Computed values

BN [F-43m], Ti on B's site, charge -1, spin 1, about Td symmetry, nucleus: Ti with 4 N at 1.89 Å, part of the defect and with the most spin by r2SCAN on HSE06 geometries (remark: transition-metal guests' couplings missed their lab check; the orbital term is left out, and may be large; in a test radical the isotropic part was over 25% off the all-electron value) -> A_dip(⁴⁷Ti) (A∥ = A_iso + 2A_dip) 0.00 MHz
monoclinic HfO2 [P21/c], Lu on Hf's site next to Ti on Hf's site, charge 0, spin 1/2, about C1 symmetry, nucleus: Ti with 7 O at 1.82 to 2.24 Å, part of the defect, 2.08 Å from the atom with the most spin by DFT-HSE06 (remark: transition-metal guests' couplings missed their lab check; the orbital term is left out, and may be large) -> A_dip(⁴⁷Ti) (A∥ = A_iso + 2A_dip) -0.26 MHz